PtSSe3Sn (P3m1), neutral point defect H_i, 24-atom cell, from the pure elements / rev-vdW-DF2 / defect formation energy 0.4 eV
AgCl7Cs2 (C2/m), neutral point defect Vac_Cl (2-fold site), 30-atom cell, from the pure elements / r2SCAN+D3(BJ) (remark: doubtful: it includes the strain energy of another functional's geometry) / defect formation energy 0.9 eV
AlC2Hf3 MAX phase, neutral point defect Vac_Hf (3-fold site), 36-atom cell, from the pure elements / hybrid DFT (HSE06) (remark: doubtful: it includes the strain energy of another functional's geometry) / defect formation energy 6.1 eV
C4HfTa3 (Cmmm), neutral point defect Vac_C (next to 1 Hf and 5 Ta), 32-atom cell, from the pure elements / optB88-vdW (remark: doubtful: it includes the strain energy of another functional's geometry) / defect formation energy 0.9 eV